crystal & space group & system & functional & remark & result \\
\hline
KCsSbH & P3m1, no. 156 & - & HSE06 & - & computed electronic band gap 1.57 eV \\
Ga2Al3P3As2 & R3m & - & HSE06 & - & computed E$_{g}$ (direct) 2.182 eV \\
ZrTa3C4 & Pm-3m & - & HSE06 & - & computed electronic band gap 0.00 eV \\
Pt5In & P-62m & +0.8% biaxial strain in the (0001) plane & PBEsol & - & V/N 15.8 Å3/atom \\
Sn$_{2}$S$_{2}$SeTe & P3m1, no. 156 & +1% strain along the [1$\bar{1}$00] axis, no transverse cell relaxation & MS0 & - & density of states N(E) averaged over approximately E$_{F}$ ± 0.2 eV 0.186 states/eV per atom \\
RhCuAl4 & R-3m & - & r2SCAN & - & electrical resistivity at 300 K 9.2 uOhm cm \\
GaScRb$_{2}$Br$_{6}$ & R$\bar{3}$, no. 148 & - & vdW-DF3-opt1 & without LO-TO splitting & highest optical phonon frequency at Γ 230 cm⁻¹ \\
Mo$_{5}$Nb$_{2}$Hf & I4/mmm, no. 139 & - & PET-OMAD-S (machine-learned potential) & - & formation energy from the elements -0.06 eV atom⁻¹ \\